Computed values

Ba₃Zr₂SnO₉ (space group Pmm2) (with the lattice vectors of Ba₃Ti₂SnO₉) was studied in PBE, where its calculated smallest direct gap equals 3.529 eV. HfTaO₄ (space group Cmmm) was studied in revPBE (remark: doubtful: it includes the strain energy of another functional's geometry), where its energy relative to the R-3m structure equals -151.0 meV/atom. A freestanding sheet of InS was studied in HSE06@PBE, where its calculated band gap equals 2.71 eV. A sheet of GeSSe (+1.6% biaxial strain in its plane) was studied in r2SCAN (remark: doubtful), where its ionization potential equals 6.18 eV. Co₂ZrWO₈ (space group Amm2) was studied in PBE (remark: not the ground state), where its density equals 5.120 g/cm³, its mean distance to the nearest neighbour equals 1.834 Å, its lattice constant a equals 6.642 Å, its lattice constant b equals 5.952 Å, its lattice constant c equals 8.548 Å and its mean distance from the Co site to its 6 nearest neighbours equals 2.092 Å. Within GW (G0W0@PBE), SnSiO₄ (space group Cmmm) (+1.5% equibiaxial strain in (001)) is found to have a calculated smallest direct gap of 3.347 eV. Within rSCAN, Ni₂PdSn (space group Fm-3m) (with the lattice vectors of Ni₂CuSn) is found to have a net moment of 0.00 μB per atom. Within PBE, GeTiCSn (space group Pmm2) (-0.5% biaxial strain in the (001) plane) is found to have a volume of 19.6 Å³ per atom.